First-principles data

GaB4As3PSb (P1)
functional: r2SCAN meta-GGA
hole mass (harmonic mean over directions): 0.219 m_e
highest zone-centre vibration of the computed cell: 692.1 cm⁻¹
energy of mixing from GaB4P4Sb and GaB4As4Sb in the I-4 structure: 1.764 meV/atom